First-principles data

Sn$_3$La$_4$ (I-43d), Ca at the La position (CaLa), 12.5% Ca; DFT (PBEsol); N(E) within ~0.4 eV of E$_F$ 0.752 states/eV per atom
Bi$_2$AuPd$_3$Sb$_6$ (R-3), P at the Bi position (PBi), 1 in 8; HSE06 hybrid DFT; N(E) within ~0.4 eV of E$_F$ 0.337 states/eV per atom
Mn$_5$O$_8$ (R-3m), N at the O position (NO) (3-fold site), 1 in 16; DFT (PBEsol); N(E) within ~0.4 eV of E$_F$ 0.397 states/eV per atom; spin polarisation near the Fermi level -36.25 %; M$_{tot}$ per cell 31.52 μ_B; largest single-site spin moment (m$_{max}$) 3.644 μ_B
AgCu2I2Br2 (Cmm2); HSE06 hybrid DFT; N(E) within ~0.4 eV of E$_F$ 0.539 states/eV per atom
HfTa3C2As2 (P3m1), neutral C vacancy (next to 3 Hf and 3 Ta), 32-atom cell; r2SCAN meta-GGA; N(E) within ~0.4 eV of E$_F$ 0.322 states/eV per atom
CuMnLi$_{14}$O$_9$ (P3); DFT (PBEsol); N(E) within ~0.4 eV of E$_F$ 0.398 states/eV per atom; largest single-site spin moment (m$_{max}$) 3.271 μ_B
ZrNi$_2$Ge$_2$ (P4/nmm), Ga at the Ge position (GaGe) (5-fold site), 1 in 16; HSE06 hybrid DFT (remark: doubtful: it relaxed to a cell whose proportions differ from the given one's by over 8%); N(E) within ~0.4 eV of E$_F$ 0.342 states/eV per atom
RuCo4Si5 (P4/mmm), Ni substituting for Co (next to 5 Co, 1 Ru and 8 Si), 1 in 16; r2SCAN meta-GGA; N(E) within ~0.4 eV of E$_F$ 0.572 states/eV per atom
CrIr3 (Pm-3m), Ni substituting for Ir, 4.17% Ni; OFR2; N(E) within ~0.4 eV of E$_F$ 0.774 states/eV per atom; spin polarisation near the Fermi level 35.64 %; M$_{tot}$ per cell 10.9 μ_B; largest single-site spin moment (m$_{max}$) 1.957 μ_B
ordered Zr$_{0.75}$Ti$_{0.25}$N (I4/mmm); optB86b-vdW; N(E) within ~0.4 eV of E$_F$ 0.398 states/eV per atom
MoHfN$_2$ (P-6m2), W at the Hf position (WHf), 25% W; SCAN; N(E) within ~0.4 eV of E$_F$ 0.413 states/eV per atom
WSn3S5Se3 (Cm), neutral W-on-Sn antisite (next to 5 S and 1 Se), 24-atom cell; r²SCAN+SOC; N(E) within ~0.4 eV of E$_F$ 0.225 states/eV per atom
La2Rh4CuSn3 (P-4m2), neutral Sn vacancy (4-fold site), 30-atom cell; DFT (PBEsol); N(E) within ~0.4 eV of E$_F$ 0.597 states/eV per atom
Cu$_3$Pd$_2$Ba (P6/mmm); DFT (PBEsol); N(E) within ~0.4 eV of E$_F$ 0.308 states/eV per atom
SrYO (P-1); MS1; N(E) within ~0.4 eV of E$_F$ 0.634 states/eV per atom
SnZn$_3$Sr$_2$Ge$_4$ (P-4m2), neutral antisite Ge on the Zn sublattice (GeZn) (5-fold site), 30-atom cell; r2SCAN meta-GGA; N(E) within ~0.4 eV of E$_F$ 0.246 states/eV per atom
NiPtCo$_4$Fe$_6$ (P4mm), Al at the Co position (AlCo) (site 3 of 4), 25% Al; r²SCAN+SOC; N(E) within ~0.4 eV of E$_F$ 0.629 states/eV per atom; M$_{tot}$ per cell 23.59 μ_B; largest single-site spin moment (m$_{max}$) 3.183 μ_B; magnitude of the largest atomic orbital magnetic moment 0.062 μ_B
Sn$_3$Pd$_2$Ca$_3$ (P-1), neutral missing Ca atom (VCa) (14-fold site), 32-atom cell; HSE06 hybrid DFT (remark: doubtful: the average over energy may be far from the value at the Fermi level itself, and can even change the other way); N(E) within ~0.4 eV of E$_F$ 0.371 states/eV per atom
InPt$_2$Ca (P6$_3$/mmc); r²SCAN+D3(BJ)-ATM; N(E) within ~0.4 eV of E$_F$ 0.382 states/eV per atom
PbSn$_3$Si$_2$ (I-4m2); r2SCAN meta-GGA; N(E) within ~0.4 eV of E$_F$ 0.096 states/eV per atom
Sc$_8$Ge$_3$BiTe$_4$ (R-3m), neutral antisite Ge on the Te sublattice (GeTe) (site 2 of 2), 32-atom cell; DFT-LDA; N(E) within ~0.4 eV of E$_F$ 0.282 states/eV per atom
GeTiTe$_3$, neutral missing Te atom (VTe) in a sheet, 30-atom cell; r²SCAN+D3(BJ); N(E) within ~0.4 eV of E$_F$ 0.278 states/eV per atom; spin polarisation near the Fermi level 74.36 %; M$_{tot}$ per cell 5.995 μ_B; largest single-site spin moment (m$_{max}$) 1.042 μ_B
Co$_3$Ir$_3$Ru (P6$_3$/m); DFT (PBEsol); N(E) within ~0.4 eV of E$_F$ 1.322 states/eV per atom; spin polarisation near the Fermi level 5.21 %; largest single-site spin moment (m$_{max}$) 1.121 μ_B
Sn$_2$Ir$_2$Ba (Cmme), Ge at the Sn position (GeSn) (4-fold site), 1 in 12; HSE06 hybrid DFT; N(E) within ~0.4 eV of E$_F$ 0.441 states/eV per atom
SnZr$_4$Se$_5$Te$_5$ (P3m1), S at the Se position (SSe) (site 5 of 5), 1 in 20; rVV10; N(E) within ~0.4 eV of E$_F$ 0.319 states/eV per atom
Si$_6$C$_5$Ge (Pm), N at the C position (NC) (site 3 of 5), 1 in 10; r2SCAN meta-GGA; N(E) within ~0.4 eV of E$_F$ 0.113 states/eV per atom
GaRuU (P31m), neutral missing Ga atom (VGa), 27-atom cell; DFT (PBEsol); N(E) within ~0.4 eV of E$_F$ 1.841 states/eV per atom; spin polarisation near the Fermi level 28.96 %; largest single-site spin moment (m$_{max}$) 1.063 μ_B
VTaGe (P-62m); DFT (PBEsol); N(E) within ~0.4 eV of E$_F$ 0.756 states/eV per atom; spin polarisation near the Fermi level -13.86 %; polycrystalline shear modulus in the Voigt-Reuss-Hill approximation 92.18 GPa; VRH Young's modulus 239.8 GPa; C$_{11}$ 319.6 GPa; C$_{12}$ 138.1 GPa
TaWSi (Pnma), neutral Ta-on-Si antisite, 24-atom cell; r2SCAN meta-GGA; N(E) within ~0.4 eV of E$_F$ 0.521 states/eV per atom
Al$_3$PtY$_3$Ge$_2$ (P-62m), neutral O in an interstitial position (O$_{i}$), 27-atom cell; r²SCAN+rVV10; N(E) within ~0.4 eV of E$_F$ 0.355 states/eV per atom
CuNiScMg (F-43m), Cd at the Sc position (CdSc), 1 in 8; HSE06 hybrid DFT; N(E) within ~0.4 eV of E$_F$ 0.472 states/eV per atom
NdRu4Sb12 (Im-3), Pd substituting for Ru, 25% Pd; rMS-RPBEl; N(E) within ~0.4 eV of E$_F$ 0.370 states/eV per atom; spin polarisation near the Fermi level 36.01 %; M$_{tot}$ per cell 3.775 μ_B; largest single-site spin moment (m$_{max}$) 3.189 μ_B